| formula | space group | case | theory | result |
|---|---|---|---|---|
| NiAs-type CrTe | P63/mmc | (10-12) surface, ending in Te over 2 Cr | r2SCAN meta-GGA | outward displacement of the outermost Te atoms relative to the slab centre -0.06 Å |
| orthorhombic ScPtZn | Cmcm | (001) surface plane, top layer a half layer of Zn, then ScPt | r2SCAN meta-GGA | outward displacement of the outermost Zn atoms relative to the slab centre -0.12 Å |